With HSE06, we obtain for the (110) surface of MgSc4Zr (P4/mmm) (11.3 Å film) a mean density of states in a window of roughly ±0.2 eV centred on EF of 1.073 states/eV per atom.

Calculations on a thin film exposing the (100) face of Zr2AlSi2 (ca. 8 Å thick, in the ordered crystal's own setting, outermost Al sites occupied by Ga) with PBEsol+D3(BJ)-ATM yield a mean density of states in a window of roughly ±0.2 eV centred on EF of 0.536 states/eV per atom.

With r2SCAN-L, we obtain for Ba2NiP (R3m) a mean density of states in a window of roughly ±0.2 eV centred on EF of 0.662 states/eV per atom and an average Fermi velocity of 3.471 10⁵ m/s.

Calculations on Os2B3(10-10) surface (P6_3/mmc) (film thickness 7.6 Å) with BEEF-vdW yield a mean density of states in a window of roughly ±0.2 eV centred on EF of 0.346 states/eV per atom.

Experiment gives Ta0.4W0.6 (alloy, Im-3m) a Young's modulus of 290 GPa (polycrystal, powder metallurgy, read from smoothed curve). With PBEsol, we obtain for Ta2W3 (P4/mmm) a mean density of states in a window of roughly ±0.2 eV centred on EF of 0.570 states/eV per atom, a GH of 107.1 GPa, an isotropic Young's modulus in the Voigt–Reuss–Hill (VRH) scheme of 284.5 GPa, an elastic modulus C11 of 439.5 GPa, an elastic modulus C12 of 201.2 GPa and an elastic modulus C13 of 188.7 GPa.

With PBEsol, we obtain for CsBiN(010) surface (C2/m) (film thickness 8.1 Å) a mean density of states in a window of roughly ±0.2 eV centred on EF of 0.724 states/eV per atom.

Calculations on HoAuPb (F-43m) with HSE12s yield a mean density of states in a window of roughly ±0.2 eV centred on EF of 1.415 states/eV per atom, a spin polarisation in the vicinity of the Fermi level of -64.23 % and a largest on-site spin moment of 3.247 μB.

Calculations on Mn2TiS4 (C2/m) with PBEsol yield a mean density of states in a window of roughly ±0.2 eV centred on EF of 0.656 states/eV per atom, a spin polarisation in the vicinity of the Fermi level of -10.03 % and a largest on-site spin moment of 2.404 μB.

With r2SCAN, we obtain for RuRhCoAl(11-20) surface (P3m1) (film thickness 5.4 Å) a mean density of states in a window of roughly ±0.2 eV centred on EF of 0.671 states/eV per atom, a spin polarisation in the vicinity of the Fermi level of -19.36 % and a largest on-site spin moment of 2.231 μB.

With r2SCAN, we obtain for the (100) surface of TiV5 (Cmmm) (4.3 Å film) a mean density of states in a window of roughly ±0.2 eV centred on EF of 1.086 states/eV per atom.

Calculations on ZrIrSi(100) surface (Pnma) (film thickness 9.8 Å) with PBEsol yield a mean density of states in a window of roughly ±0.2 eV centred on EF of 0.603 states/eV per atom.

With r2SCAN, we obtain for a thin film exposing the (10-10) face of Y6GaAs2 (≈14-Å-thick layer, indices in the ordered crystal's lattice basis) a mean density of states in a window of roughly ±0.2 eV centred on EF of 1.092 states/eV per atom.